Computed values

| Formula | Case | Functional | Remark | E_seg(Si) relative to a mid-film site (negative means segregation is preferred) [eV per Si] |
|---|---|---|---|---|
| free-standing (101) slab of tetragonal (P42/nmc) ZrO2 with 6 cation layers | indexed on a 3.6 × 3.6 × 5.2 Å cell, with 2 H2O taken up on each face, doped with 1 Si for Zr per 45 Å² cell, dopants in the outermost cation layer | r2SCAN on r2SCAN+rVV10 geometries | the same calculation in r2SCAN+rVV10 missed its lab check | -0.637 |
| m-Hf0.5Zr0.5O2 (-111) slab in vacuum (P21/c, 6 cation layers) | Hf and Zr in alternate planes, 2×1 cell, bare, doped with 1 Si for Hf per 88 Å² cell, dopants in the second cation layer | one-shot HSE06 on r2SCAN+rVV10 orbitals and geometries | the same calculation in r2SCAN+rVV10 missed its lab check | 0.013 |